Simulation summary

formula; space group; case; theory; surface energy per unit area [J/m²]
AuBiInNi₂(112̄0) surface; P3m1; d_slab = 8.7 Å; GGA-PBEsol; 1.05
CrB-type BaPb(001) surface; -; d_slab = 12.0 Å; PET-OMat-S (machine-learned potential); 0.40
beta-cuprous mercuric iodide(101) surface; -; d_slab = 5.6 Å; SevenNet-0 (machine-learned potential); 0.07
Ba₂OS(112̄0) surface; R3̄m; d_slab = 4.1 Å; PBE+D3(BJ); 0.63